transition-state theory on r2SCAN+rVV10 run on clean Ru(0001), reaction HfI4 → HfI3* + I* at a full inhibitor layer of butanal (bound by butanal → C4H7O* + ½ H2; 3.8 per nm²), less one molecule per cell,, 1.57 nm² supercell, gas pressure 10 Pa (remark: not checked against measurements; from a constrained structure, not a true saddle; the inhibitors move aside, over an unknown barrier; with estimated vibrations) finished: log10 of the reverse rate constant in s⁻¹ (250 °C) = 9.9, log10 of the reaction probability per collision (250 °C) = 0.0